Computed values

WNbS₃Te (space group #6) (-1% equibiaxial strain in (001)) was studied in optB88-vdW (remark: doubtful), where its DOS near EF (about ±0.4 eV) equals 0.528 states/eV per atom.

Within DFT (PBE), HfZrNbN3 (space group P3m1) (+3.6% biaxial strain in the (10-10) plane, other dimensions held) is found to have a DOS near EF (about ±0.4 eV) of 0.420 states/eV per atom, a total energy per atom referenced to zero strain of 53.01 meV atom⁻¹ and a half-trace of the in-plane stress tensor (compression negative) of 18.73 GPa.

Co2PtPd3Ni6 (space group Pmm2) was studied in vdW-DF2, where its DOS near EF (about ±0.4 eV) equals 1.397 states/eV per atom, its spin polarisation near the Fermi level equals -69.42 % and its largest atomic spin magnetic moment equals 1.883 μ_B.

Within optB86b-vdW, W₃TaSe₄Te₄ (space group #156) is found to have a DOS near EF (about ±0.4 eV) of 0.230 states/eV per atom.

NbTi₂Hf₃N₆ (space group #38) (+4.5% [100] uniaxial strain) was studied in r2SCAN meta-GGA, where its DOS near EF (about ±0.4 eV) equals 0.384 states/eV per atom.

Ir₃Ru₄ (space group #156) (-1.5% [112̄0] uniaxial strain) was studied in DFT-LDA, where its DOS near EF (about ±0.4 eV) equals 0.871 states/eV per atom.

Within DFT (PBEsol), Zr10AlGaSi6 (space group P-31m) is found to have a DOS near EF (about ±0.4 eV) of 0.583 states/eV per atom.

Ti3Ta3Ru4Cu2 (space group P-3m1) (+1.2% biaxial strain in the (0001) plane) was studied in DFT (PBE) (remark: doubtful: the average over energy may be far from the value at the Fermi level itself, and can even change the other way), where its DOS near EF (about ±0.4 eV) equals 0.642 states/eV per atom.

Within DFT-LDA, Ti3Mo3C4Si2 (space group P3m1) is found to have a DOS near EF (about ±0.4 eV) of 0.500 states/eV per atom.

TiZr₅N₆ (space group #47) (-1% equibiaxial strain in (001)) was studied in AM05, where its DOS near EF (about ±0.4 eV) equals 0.343 states/eV per atom.

Within r2SCAN meta-GGA, ordered W₀.₅Mo₀.₅Ge₀.₇₅Si₁.₂₅ (space group #6) is found to have a DOS near EF (about ±0.4 eV) of 0.133 states/eV per atom.

WTa₃C₄ (space group #10) was studied in DFT-LDA, where its DOS near EF (about ±0.4 eV) equals 0.332 states/eV per atom and its relative energy taking the C2/m atomic ordering with 42% unlike-species pairs as zero equals 0.654 meV atom⁻¹.

Within r2SCAN meta-GGA, AgLi₂Ge (space group #166) (under 1.5 GPa pressure) is found to have a DOS near EF (about ±0.4 eV) of 0.160 states/eV per atom.

Within MS2, orthorhombic copper(II) selenide (+1.5% [001] uniaxial strain) is found to have a DOS near EF (about ±0.4 eV) of 0.350 states/eV per atom.

Ga₂V₃N (space group #213) was studied in DFT (PBE), where its DOS near EF (about ±0.4 eV) equals 0.626 states/eV per atom.

Al₈NiCo₂Fe (space group #123) (under 4 GPa pressure) was studied in DFT (PBE), where its DOS near EF (about ±0.4 eV) equals 0.584 states/eV per atom.

Be2Os (space group P63/mmc) (on the lattice of Be2Fe) was studied in DFT (PBEsol), where its DOS near EF (about ±0.4 eV) equals 0.421 states/eV per atom.

Within LAK, MoHfCN (space group #174) (under 8 GPa pressure) is found to have a DOS near EF (about ±0.4 eV) of 0.274 states/eV per atom.

Within LDA+SOC, Bi₂Lu₂AsCl (space group #156) is found to have a DOS near EF (about ±0.4 eV) of 0.671 states/eV per atom.

Within DFT-LDA, Pb₂Si₄C₃Ge₃ (space group #156) is found to have a DOS near EF (about ±0.4 eV) of 0.216 states/eV per atom.

rhombohedral boron subnitride B₁₃N₂ (under 16 GPa pressure) was studied in WC, where its DOS near EF (about ±0.4 eV) equals 0.173 states/eV per atom.

Nb₅TaAs₂P₄ (space group #44) (-0.5% [001] uniaxial strain) was studied in SCAN, where its DOS near EF (about ±0.4 eV) equals 0.227 states/eV per atom.

VW2MoSi8 (space group P2/m) (-2% biaxial strain in the (010) plane) was studied in WC, where its DOS near EF (about ±0.4 eV) equals 0.240 states/eV per atom.

Within DFT (PBE), Ni₃CoSi₈ (space group #221) (-0.5% equibiaxial strain in (001)) (remark: doubtful) is found to have a DOS near EF (about ±0.4 eV) of 0.185 states/eV per atom.

As measured, unstrained MnPt (tetragonal, P4/mmm) has an ordered moment of 4.3 μB (for Mn, 290 K). Within DFT (PBE), L10 MnPt (+1.5% [100]/[001] shear strain) is found to have a DOS near EF (about ±0.4 eV) of 0.546 states/eV per atom, a largest atomic spin magnetic moment of 3.520 μ_B, a total energy per atom referenced to zero strain of 1.189 meV atom⁻¹ and a shear stress of 1.753 GPa.

Within DFT (PBE), ordered W₀.₅Mo₀.₅N (space group #156) is found to have a DOS near EF (about ±0.4 eV) of 0.696 states/eV per atom.

RuCo₃Si₈ (space group #65) was studied in DFT (PBEsol), where its DOS near EF (about ±0.4 eV) equals 0.397 states/eV per atom.

SnReS₂Te₂ (space group #44) (+1% equibiaxial strain in (100), other strain components zero) was studied in DFT (PBEsol), where its DOS near EF (about ±0.4 eV) equals 0.399 states/eV per atom, its total energy per atom referenced to zero strain equals 0.863 meV atom⁻¹ and its half-trace of the in-plane stress tensor (compression negative) equals 0.546 GPa.

Within RPBE, VP₂O₇ (space group #14) (remark: doubtful) is found to have a DOS near EF (about ±0.4 eV) of 0.294 states/eV per atom and a spin polarisation near the Fermi level of 99.89 %.

Within DFT-LDA, Al₅Cu (space group #164) is found to have a DOS near EF (about ±0.4 eV) of 0.356 states/eV per atom.

Within DFT (PBE), V₃Ta₄C₇ (space group #166) is found to have a DOS near EF (about ±0.4 eV) of 0.457 states/eV per atom.

TaSi5Ge6 (space group C2) was studied in GFN1-xTB (tight binding), where its DOS near EF (about ±0.4 eV) equals 0.611 states/eV per atom.